compound & symmetry & case & functional & result \\
\hline
titanium carbide Ti8C5 & R-3m, no. 166 & -1.5% biaxial strain parallel to (0001) & DFT (PBEsol) & V/N 12 Å^3/atom \\
W2SSe3 & Pmn21 & +5.4% shear strain between [100] and [010] & PET-OMAD-S+D3(BJ) (machine-learned potential) & strain energy per atom 3.928 meV per atom; τ_shear 1.097 GPa \\